compound & symmetry & case & functional & computed energy gap [eV] \\
\hline
clinopyroxene CaZnGe$_{2}$O$_{6}$(001) surface & C2/c, no. 15 & 7.9 Å thick layer & HSE06 & 4.48 \\
WPd$_{3}$ & Fmmm, no. 69 & - & HSE06 & 0.00 \\
Y6PSe3S2 & C2/m & - & LDA & 0.00 \\
Sr$_{6}$RhSb$_{2}$ & - & (10$\bar{1}$0) surface slab, ca. 8 Å thick, in the ordered crystal's own setting, outermost Sr sites occupied by Ba & HSE06 & 0.00 \\
PbCuAsF & P4/nmm, no. 129 & - & HSE06 & 0.00 \\
Ta$_{3}$WC$_{2}$N$_{2}$ & Pmm2, no. 25 & - & HSE06 & 0.00 \\
BaPdO3 & P63mc & (11-20) surface, 5.7 Å film & HISS & 4.00 \\
TaPtCuZn & F-43m & (110) surface, 17.4 Å film & LDA & 0.00 \\